Calculated properties

PBEsol predicts that BaCoNiO$_{6}$Sr (F$\bar{4}$3m, No. 216) (remark: without LO-TO splitting) has a highest Γ-point phonon frequency of 562 cm⁻¹.
MACE-MPA-0 (machine-learned potential) gives Bi$_{4}$CdGe$_{2}$Zn (I$\bar{4}$, No. 82) (-3% (001) biaxial strain) (remark: without LO-TO splitting) a highest Γ-point phonon frequency of 170 cm⁻¹.
PBEsol predicts that CaF2-type Al$_{2}$Pt (uniaxial [001] strain of -3.6%, laterally clamped) (remark: without LO-TO splitting) has a highest Γ-point phonon frequency of 341 cm⁻¹.
r2SCAN gives the rubidium silver oxide RbAgO$_{2}$ (Pmmm, No. 47) (in the KAgO$_{2}$ lattice) (remark: without LO-TO splitting) a highest Γ-point phonon frequency of 605 cm⁻¹.
r2SCAN gives the Mn-Ir compound MnIr$_{3}$ (Pm$\bar{3}$m, No. 221) (remark: without LO-TO splitting) a highest Γ-point phonon frequency of 201 cm⁻¹.
r2SCAN predicts that MoNi3 (Pm-3n) (remark: without LO-TO splitting) has a highest Γ-point phonon frequency of 405 cm⁻¹.
MACE-MPA-0 (machine-learned potential) gives the copper zinc hafnium selenide Cu$_{2}$ZnHfSe$_{4}$ (I$\bar{4}$2m, No. 121) (remark: without LO-TO splitting) a highest Γ-point phonon frequency of 226 cm⁻¹.
PBEsol predicts that the Ag-Cu-Zn compound AgCuZn$_{2}$ (I4/mmm, No. 139) (remark: without LO-TO splitting) has a highest Γ-point phonon frequency of 200 cm⁻¹.
rVV10 gives the gold gallium telluride AuGaTe$_{2}$ (P1, No. 1) (+1% (001) biaxial strain) (remark: without LO-TO splitting) a highest Γ-point phonon frequency of 217 cm⁻¹.
PET-OMAD-S (machine-learned potential) gives BIn$_{4}$Sb$_{5}$ (Imm2, No. 44) (-0.5% (001) biaxial strain) (remark: without LO-TO splitting) a highest Γ-point phonon frequency of 519 cm⁻¹.
PBEsol predicts that the titanium tin carbide TiSn$_{3}$C$_{4}$ (P3m1, No. 156) (remark: without LO-TO splitting) has a highest Γ-point phonon frequency of 716 cm⁻¹.
PBEsol gives In4NP2As (Amm2) (remark: without LO-TO splitting) a highest Γ-point phonon frequency of 440 cm⁻¹.
PBEsol gives the calcium ruthenium phosphide CaRu$_{2}$P$_{2}$ (I4/mmm, No. 139) (in the YbRu$_{2}$P$_{2}$ lattice) (remark: without LO-TO splitting) a highest Γ-point phonon frequency of 419 cm⁻¹.
rVV10 gives ClPSe (P2$_{1}$/m, No. 11) (remark: without LO-TO splitting) a highest Γ-point phonon frequency of 357 cm⁻¹.
SevenNet-l3i5 (machine-learned potential) predicts that the Sc-Ni-Zn compound Sc$_{2}$NiZn (Amm2, No. 38) (in the Y$_{2}$NiZn lattice) (remark: without LO-TO splitting) has a highest Γ-point phonon frequency of 196 cm⁻¹.
HSE06 gives Al2ZnGeO6 (R3) (on the lattice of Sc2ZnGeO6) (remark: without LO-TO splitting) a highest Γ-point phonon frequency of 614 cm⁻¹.